Computed values

At the PET-MAD-S 1.6 (machine-learned potential) level, Ag2MgSnCl6 in R3 shows an energy of formation of -1.22 eV per atom.

At the rev-vdW-DF2 level, RhPt2Zn in Cmmm shows an energy of formation of -0.30 eV per atom.

According to MACE-MPA-0+D3(BJ) (machine-learned potential), Mg2In2S3Te2 in P-3m1 has an energy of formation of -0.85 eV per atom.

According to BLYP, K4SnGeSe2Te2 in Pm (remark: doubtful: it includes the strain energy of another functional's geometry) has an energy of formation of -0.86 eV per atom.

According to r²SCAN, trigonal B3P2Sb in P3m1 has an energy of formation of -0.06 eV per atom.

According to MACE-MPA-0 (machine-learned potential), rhombohedral Nb2NaKO6 in R3m has an energy of formation of -2.58 eV per atom.

According to PET-MAD-S 1.6 (machine-learned potential), trigonal MoHfS3Te in P3m1 (remark: doubtful: it includes the strain energy of another functional's geometry) has an energy of formation of -1.09 eV per atom.

At the MS-B86bl level, monoclinic Cd3Ca2SrSe6 in C2 shows an energy of formation of -1.21 eV per atom.

According to PBEsol, monoclinic Zn2Cu4SiGeS8 in Pm has an energy of formation of -0.55 eV per atom.

According to PBEsol, cubic CoCaKH6 in F-43m has an energy of formation of -0.41 eV per atom.

At the SevenNet-0 (machine-learned potential) level, K3H2F in I4/mmm shows an energy of formation of -1.02 eV per atom.

According to HSE06, tetragonal ScY2MgC in P4/mmm has an energy of formation of -0.36 eV per atom.

At the PET-OMAD-S (machine-learned potential) level, rhombohedral W2TaB6 in R-3m shows an energy of formation of -0.33 eV per atom.

According to LDA, monoclinic W3Ge5As in C2 has an energy of formation of 0.13 eV per atom.

At the rSCAN level, CsKAg2ZrS4 in P2 (remark: doubtful: it includes the strain energy of another functional's geometry) shows an energy of formation of -1.21 eV per atom.

According to r²SCAN, Mn2FeGa in P4/mmm (remark: doubtful: it relaxed to a cell whose proportions differ from the given one's by over 8%) has an energy of formation of -0.12 eV per atom.